Simulation summary

## CoMn3Si2V2 (R3m), neutral Va_V center (next to 1 Co and 7 Mn), simulation box of 32 atoms
DFT (r2SCAN) results
remark: doubtful
D(E) averaged from about 0.4 eV below to about 0.4 eV above EF: 0.420 states/eV per atom
spin polarization near the Fermi level: -86.76 %
net magnetic moment of the simulation cell (spin only): 5 Bohr magnetons
largest local magnetic moment (spin contribution): 2.194 Bohr magnetons

## V4WZr (F-43m), neutral Va_W center, supercell size: 24 atoms, reference: pure elements
DFT (PBEsol) results
defect formation enthalpy ΔHf: 4.79 eV

## In5Al2Sb7 (Cm), Ga substituting for In (site 1 of 5), 1 in 15
hybrid DFT (HSE06) results
remark: doubtful: it includes the strain energy of another functional's geometry
substitution energy E_sub: -0.03 eV

## AlHfIr2Sr (I-4m2)
hybrid DFT (HSE06) results
D(E) averaged from about 0.4 eV below to about 0.4 eV above EF: 0.416 states/eV per atom

## Co4CuNi (P3m1)
vdW-DF results
D(E) averaged from about 0.2 eV below to about 0.2 eV above EF: 0.989 states/eV per atom
spin polarization near the Fermi level: -68.61 %
largest local magnetic moment (spin contribution): 1.610 Bohr magnetons

## NbRu6Ta2Ti3 (P4mm), Zr_Ta center (site 2 of 2), site fraction 1/4
SCAN results
remark: doubtful: it includes the strain energy of another functional's geometry
substitution energy E_sub: -0.68 eV

## Ag2ZnBr4 (P-42m)
BLYP results
hole eff. mass (directional harmonic avg.): 0.982 m_e
Voigt–Reuss–Hill shear modulus: 4.57 GPa
modulus of elasticity (Hill average): 12.67 GPa
single-crystal elastic constant C11: 22.75 GPa
single-crystal elastic constant C12: 13.91 GPa
single-crystal elastic constant C13: 18.10 GPa

## Hf2Mo3Ge4 (P21/c), Ga substituting for Ge (next to 1 Ge, 3 Hf and 5 Mo), 1 in 16
DFT (PBEsol) results
substitution energy E_sub: -0.04 eV

## AsGa3NSb (Imm2)
SevenNet-0 (machine-learned potential) results
ΘD (elastic): 203.2 K

## In3Ga2P5 (C2), (100) surface, 4.5 Å film
DFT (PBEsol) results
remark: doubtful
WF: 4.35 eV

## Co2InMnN (P2/m)
DFT (r2SCAN) results
remark: not the ground state
D(E) averaged from about 0.4 eV below to about 0.4 eV above EF: 0.474 states/eV per atom
spin polarization near the Fermi level: -49.80 %
largest local magnetic moment (spin contribution): 3.081 Bohr magnetons

## PbSeSnTe (R-3m), As_Te center (next to 6 Pb), site fraction 1/8
MS2 results
computed E_LUMO − E_HOMO: 0.000 eV

## Mn2Pt5Zn (Pbam), (100) surface, 5.4 Å film
hybrid DFT (HSE06) results
remark: doubtful: it includes the strain energy of another functional's geometry
E_surf: 2.01 J m⁻²

## ordered CaCd0.5Hg0.5Ge (P-4m2)
PET-OMat-S (machine-learned potential) results
excess enthalpy over a mechanical mixture of P4/nmm CaHgGe and P4/nmm CaCdGe: -0.428 meV per atom

## PbSe5Sr4(100) (I4/m), t_film = 14.7 Å
DFT (r2SCAN) results
computed Eg^dir: 2.276 eV

## ZnTa2SO5 (Pm), far pair
SCAN+rVV10 results
remark: doubtful: it includes the strain energy of another functional's geometry
E_int of the pair (< 0 for attraction): -0.301 eV

## YFeB (P4/nmm), (100) surface, 3.5 Å film
mBEEF results
total magnetic moment per atom: 0.27 μB per atom

## MgSc3O (Pm-3m), neutral O vacancy, 40-atom cell, from the pure elements
hybrid DFT (HSE06) results
remark: doubtful: it includes the strain energy of another functional's geometry
defect formation enthalpy ΔHf: 6.79 eV

## ordered Hf1.5Zr1.5AlC (Cm)
HSE12s results
D(E) averaged from about 0.4 eV below to about 0.4 eV above EF: 0.472 states/eV per atom

## AlB3N4 (P-43m), neutral N interstitial, 32-atom cell
rSCAN results
computed width of the largest electronic gap close to EF: 1.600 eV
computed E_LUMO − E_HOMO: 0.858 eV

## ordered Ta0.25Nb0.75As0.25P0.75 (Cm)
r²SCAN-L results
D(E) averaged from about 0.4 eV below to about 0.4 eV above EF: 0.245 states/eV per atom

## Ag2O6TeZn2(010) (C2/m), t_film = 4.6 Å
MACE-MPA-0 (machine-learned potential) results
E_surf: 0.52 J m⁻²

## Ge5Si2 (R3m), neutral Ge vacancy (site 1 of 10), 42-atom cell
DFT (r2SCAN) results
average nearest-neighbor outward relaxation at the defect site: -0.350 Å
maximum host-atom displacement: 0.395 Å

## TiCu8 (I4/mmm)
EAM (force field) results
min. optical phonon freq. at Γ (imag. as negative): 102.3 cm⁻¹

## ordered CdS0.375Se0.625 (P3m1), Sb_Se center (site 2 of 5), site fraction 1/15
DFT (r2SCAN) results
remark: doubtful: the moment doesn't fit the electron count, so bands are partly filled on this k-mesh
net magnetic moment of the simulation cell (spin only): 0.556 Bohr magnetons
largest local magnetic moment (spin contribution): 0.170 Bohr magnetons

## La2Rh4Si3Ti (C222), Zn_Si center (4-fold site), site fraction 1/9
hybrid DFT (HSE06) results
D(E) averaged from about 0.4 eV below to about 0.4 eV above EF: 0.496 states/eV per atom

## GeHg2SnSr3 (C2/c)
PET-MAD-S 1.6 (machine-learned potential) results
Voigt–Reuss–Hill shear modulus: 21.26 GPa
modulus of elasticity (Hill average): 53.33 GPa
highest zone-center phonon frequency of the computed cell: 158.9 cm⁻¹
excess enthalpy over a mechanical mixture of Immm Sr3Hg2Sn2 and Immm Sr3Hg2Ge2: 7.062 meV per atom
Poisson's ratio νH in the Hill approximation: 0.254
vL (polycrystal): 3.149 km s⁻¹

## CoAl (cobalt aluminide) (P3m1), (11-20)-oriented surface, t_film = 5.3 Å
hybrid DFT (HSE06) results
remark: doubtful: it includes the strain energy of another functional's geometry
E_surf: 1.55 J m⁻²

## CuGa4Ir3Sr2 (P-4m2)
DFT (r2SCAN) results
a-axis length: 4.295 Å
unit-cell parameter c: 10.28 Å

## Cr2V3 (I4/mmm)
DFT (PBEsol) results
remark: without LO-TO splitting
highest optical phonon frequency at Γ: 313 cm⁻¹

## Cl6Cs2FeLi(110) (Fm-3m), t_film = 10.6 Å
hybrid DFT (HSE06) results
remark: not the ground state
computed bandgap: 2.36 eV

## Hf3Se8Sn (P2/m)
rVV10 results
atomic volume: 26.3 Å^3/atom